Calculated properties

Q: What does r²SCAN+rVV10 give for IrSb₇Te₁₆F₄₈ in P1?
A: The shear modulus is 7 GPa and the Young's modulus is 18 GPa.

Q: What does r²SCAN+rVV10 give for Ba₂ZnN₂ in I4/mmm?
A: The shear modulus is 25 GPa and the Young's modulus is 67 GPa.

Q: What does DFT-r2SCAN give for orthorhombic Y2TiO5 in Pnma?
A: The shear modulus is 72 GPa and the Young's modulus is 185 GPa.

Task: estimate the r²SCAN+U result for BaCr2O4 in Pmmn.
Answer: shear modulus 51 GPa and Young's modulus 135 GPa

Task: estimate the DFT-r2SCAN result for Hf₂NiAl₃ in R3̄m.
Answer: shear modulus 104 GPa and Young's modulus 251 GPa

Task: estimate the DFT-r2SCAN result for NiRhGe₂ in Pmc2₁.
Answer: shear modulus 70 GPa and Young's modulus 183 GPa

Task: estimate the DFT-r2SCAN result for NbIrZn in Pnma.
Answer: shear modulus 57 GPa and Young's modulus 153 GPa

Task: estimate the DFT-r2SCAN result for Pd5GeSb in P4/mmm.
Answer: shear modulus 49 GPa and Young's modulus 133 GPa